Simulation summary

According to DFT-r2SCAN, Zr3Re5Be (space group R-3) has a bulk modulus B of 236 GPa.
According to DFT-r2SCAN, orthorhombic ordered Hf₀.₇₅Zr₀.₂₅Ni (space group Imm2) has a bulk modulus B of 158 GPa.
At the DFT-r2SCAN level, monoclinic Li₂MgSiTe₃Se (space group Pc) shows a bulk modulus B of 29 GPa.
According to DFT-r2SCAN, monoclinic CsMn₃WSi₈O₂₄ (space group P2) has a bulk modulus B of 50 GPa.